a-InGaZnO4 obtained at a quenching rate of 3 K ps⁻¹, O atom (neighbours Ga at 1.85 Å (which has 3 O), Ga at 1.93 Å (4 O), Ga at 1.94 Å (4 O); 3.0 Å from the defect) at an O vacancy (charge +1; the missing O was bonded to 1 In and 2 Ga; nearest metals Ga at 1.8 Å, Ga at 2.0 Å, In at 2.5 Å, In at 3.2 Å and Ga at 3.7 Å)
functional: r2SCAN
remark: not checked against measurements; a learned potential made the glass; this form is never the stable one in HSE06
isotropic ¹⁷O hyperfine coupling: -39.5 MHz
principal ¹⁷O hyperfine value (smallest in size): -29.4 MHz
principal ¹⁷O hyperfine value (middle in size): -29.9 MHz
principal ¹⁷O hyperfine value (largest in size): -59.3 MHz